Computed values

TiPdNiGa (F4̄3m); RPA@r2SCAN; ΔHf -0.60 eV atom⁻¹
Sb₃AsS₃ (R3̄m); rev-vdW-DF2; mean atomic volume 24.9 Å3/atom
NdAuIn₃ (I4mm), constrained to the NdCuIn₃ lattice; PBEsol; density of electronic states g(E) within roughly 0.2 eV on either side of the Fermi level 1.519 states/eV per atom; spin polarization near EF 77.39 %; largest single-site spin moment (m_max) 3.172 Bohr magnetons
VCrB₄ (Pmma); PBEsol (remark: without LO-TO splitting); highest Γ-point phonon frequency 963 cm⁻¹